[ωB97M-V//ωB97X-D3(BJ)] gas-phase dissociative ionization e⁻ + Ru(CO)4(NMe3) → Ru(CO)4 + NMe3⁺ + 2 e⁻ (remark: not checked against measurements): thermochemical threshold energy at 0 K = 8.77 eV
[HISS] O at an interstitial site in amorphous Ga-Zn oxide (Ga:Zn = 1:2 at. ratio), peroxo site (q = 0 geometry), O(1)–Zn 1.92/2.08 Å, O(2)–Ga 1.88 Å, O(2)–Zn 2.03 Å, EF = E_CBM, vs. ½O₂ (remark: a learned potential made the glass; not checked against measurements, and a related check on crystals missed; a single hole may be bound too weakly; one site in one model): formation energy (charge -1) = -0.59 eV
[HISS] HfSiO4 (I41/amd), vacancy of Si, net spin 1 μB at charge -1 and 2 μB at charge -2, in a metastable form at charge -1 (remark: may be a broken-symmetry spin state; one charge is never the lowest (negative U); the spin is unsure; this method missed its lab check): transition level above valence band (-1/-2) = 3.01 eV, transition level below conduction band (-1/-2) = 5.20 eV
[scalar-relativistic ωB97M-V] isolated Na⁰–Pb⁰ atom pair, lowest-energy electronic solution found, vs. two non-interacting atoms (remark: not checked against measurements; lacks spin-orbit coupling, which matters here): interaction energy (1.5 Å apart) = 15.66 eV, interaction energy (1.6 Å apart) = 10.79 eV, interaction energy (1.8 Å apart) = 5.024 eV, interaction energy (2 Å apart) = 2.033 eV, interaction energy (2.2 Å apart) = 0.432 eV, interaction energy (2.4 Å apart) = -0.405 eV